## amorphous InGaZnO4 with a low mass density of 4.75 g cm⁻³, O atom (bonded to 1 In, 1 Ga and 1 Zn; 2.87 Å from the defect) at an O vacancy holding one H (charge +1; as H on metal; the missing O was bonded to 1 In and 2 Ga; nearest metals In at 2.0 Å, Ga at 2.7 Å, Ga at 2.9 Å, Zn at 3.2 Å and Zn at 3.3 Å)
HSE06 on r2SCAN geometries results
remark: such values missed their lab check; a learned potential made the glass; includes a lasting rearrangement of the glass
¹⁷O NMR quadrupolar coupling parameter C_Q: 5.37 MHz